Simulation summary

| crystal | symmetry | case | method | theoretical band gap [eV] | measured |
|---|---|---|---|---|---|
| spinel GeNi2O4 | - | at 16 GPa | optB88-vdW+U | 2.4 | - |
| Al3Ir | P2/c | - | OFR2 | 0.0 | - |
| Hf3O8Pb | P-43m | - | DFT-r2SCAN | 2.9 | - |
| O8SnSr6 | Fm-3m | - | DFT-PBEsol | 2.5 | - |
| Ir2RhV | P4/mmm | +2% biaxial strain in the (110) plane, other dimensions held | DFT-PBEsol | 0.0 | - |
| PtSSe | C2/m | +2.4% biaxial strain in the (100) plane, other dimensions held | rVV10 | 0.4 | - |
| Bi2O2S | Pnnm | +0.5% uniaxial strain along [001] | DFT-HSE06 | 1.6 | - |
| AlRuTi | P-62m | - | DFT-r2SCAN | 0.0 | - |
| BiBr2I4Li2Tl | P1 | - | DFT-HSE06 | 3.1 | - |
| HfAu5 | P-62m | - | revTPSS | 0.0 | - |
| ZrRuSn | P-62m | on the lattice of ZrRuAl | DFT-HSE06 | 0.0 | - |
| Ir2NiSi3Ti3 | P-62m | - | DFT-HSE06 | 0.0 | - |
| CdIn2S4 | I-42m | +4.5% shear strain between [001] and [100] | PBE0+SOC | 3.0 | unstrained CdIn2S4 (spinel, Fd-3m): band gap = 2.2 eV (298 K, indirect) |
| AuGe2K | P4/mmm | - | evGW@r2SCAN | 1.6 | - |
| Br2La | R3m | - | HSE06+D3(BJ) | 0.0 | - |
| Al2Se4Te | I4/m | - | r2SCANh | 2.3 | - |
| B3CCo8 | P422 | - | PBEsol+SOC | 0.0 | - |
| AgSb3 | R-3m | - | DFT-HSE06 | 0.0 | - |
| YGaSe2 | Pm | - | DFT-PBEsol | 0.4 | - |
| Zn7S4Se3 | R3m | - | B3LYP | 2.9 | - |
| rock-salt ZrN | Fm-3m | +1.6% biaxial strain in the (110) plane | r2SCAN+SOC | 0.0 | unstrained ZrN (NaCl type, Fm-3m): band gap = 0 eV (a metal, no gap) |
| CY2 electride | - | +1.5% shear strain between [11-20] and [1-100] | DFT-HSE06 | 0.0 | unstrained CY2 (R-3m): band gap = 0 eV (metallic, no gap) |
| 1T-HfSe2 | - | +3.6% shear strain between [1-100] and [11-20] | HSEsol | 0.9 | unstrained HfSe2 (CdI2 type, P-3m1): band gap = 1.13 eV (indirect, optical absorption) |
| Ba2CdZn | P4/mmm | - | DFT-r2SCAN | 0.0 | - |
| CuLi5O4 | C2/m | -0.5% biaxial strain in the (100) plane | DFT-PBEsol | 1.0 | - |
| HgMgTe4Zn2 | P3m1 | -3% biaxial strain in the (0001) plane | revTPSS | 0.6 | - |
| Pb3WO6 | C2/m | - | HSEsol | 2.5 | - |
| Cd2Hg3S2Te3 | R3m | - | DFT-HSE06 | 0.0 | - |
| AgNaSe | F-43m | - | DFT-HSE06 | 1.1 | - |
| YTlSe2 | R-3m | - | M06-SX | 1.8 | - |
| Al3GaPSb3 | Cm | - | PBEsol+D3(BJ) | 0.4 | - |
| S2Zr | R-3m | +3% biaxial strain in the (0001) plane | rev-vdW-DF2 | 0.7 | unstrained S2Zr (phase not stated): band gap = 1.7 eV (bulk) |